Simulation summary

1. indium monoselenide, two-dimensional crystal: PBE0@PBE valence band maximum below the vacuum level 6.74 eV
2. (100) orthorhombic lithium stannate surface in Cmc2$_1$, 5.0 Å thick film: PBEsol valence band maximum below the vacuum level 6.22 eV
3. (11-20) rhombohedral CdPbSTe surface in R3m, 6.3 Å thick film: HSE06@PBE valence band maximum below the vacuum level 5.45 eV
4. (100) tetragonal Zn$_4$CdSe$_4$Te surface in I-4m2, 8.2 Å thick film: PBEsol+D3(BJ) valence band maximum below the vacuum level 5.42 eV
5. uranyl fluoride, hydrogen atom occupying a fluorine lattice site in a sheet, on 1 of 14 sublattice sites: HSE06 valence band maximum below the vacuum level 9.93 eV
6. (010) α-lead dioxide surface, 14.8 Å thick film: HSE12s valence band maximum below the vacuum level 8.70 eV
7. (010) monoclinic cadmium diarsenide surface in P2$_1$/c, 8.0 Å thick film: HSE06 valence band maximum below the vacuum level 4.92 eV
8. CsSrBr3 in R-3, (10-11) surface, 13.4 Å film: PBEsol valence band maximum below the vacuum level 6.00 eV
9. sodium antimony disulfide, (001) thin film, ~11 Å thick, outermost Na replaced by Li: HSE06 valence band maximum below the vacuum level 5.29 eV
10. (110) triclinic SnPdAg$_2$F$_8$ surface in P-1, 3.7 Å thick film: HSEsol valence band maximum below the vacuum level 7.88 eV
11. strontium gallium aluminum selenide SrGaAlSe₄ in P4/nbm, no. 125, (100) face, 15.3 Å film: HISS valence band maximum below the vacuum level 7.04 eV
12. (101) scheelite lanthanum niobate surface, 9.7 Å thick film: HSE06 valence band maximum below the vacuum level 6.29 eV
13. (100) tetragonal Al$_2$GaP$_2$Sb surface in I-4m2, 10.0 Å thick film: HSE06 valence band maximum below the vacuum level 5.25 eV
14. (010) orthorhombic NaCs$_3$Te$_4$ surface in Immm, 12.9 Å thick film: r2SCAN+D3(BJ) valence band maximum below the vacuum level 3.17 eV
15. ZnTe in P42/mnm, (100) surface, 7.4 Å film: vdW-DF2 valence band maximum below the vacuum level 5.40 eV; vs observed: ZnTe (cubic): ionisation energy 5.76 eV (298 K, photoelectric threshold)
16. (010) monoclinic AlIn$_4$N$_5$ surface in Cm, 6.9 Å thick film: HISS valence band maximum below the vacuum level 6.12 eV